Calculated properties

| compound | theory | result |
|---|---|---|
| the gas-phase oxidative addition Rh(EtCp) + HBr → RhH(EtCp)Br | ωB97X-D3(BJ) | Hirshfeld charge on the Rh in the first reactant 0.23 e; Br-H distance (reacting bond in the second reactant) 1.42 Å; Br-H Mayer bond order (reacting bond in the second reactant) 0.99; Hirshfeld charge on the Br in the second reactant -0.10 e |
| vapor-phase conversion of Rh(CH₂CHCH₂)(CO) into RhH(CH₂CHCH₂)(SiCl₃)(CO) via SiHCl₃ oxidative addition | ωB97X-D3(BJ) | Hirshfeld charge on the Rh in the first reactant 0.19 e; Si-H distance (reacting bond in the second reactant) 1.47 Å; Si-H Mayer bond order (reacting bond in the second reactant) 0.94; Hirshfeld charge on the Si in the second reactant 0.35 e |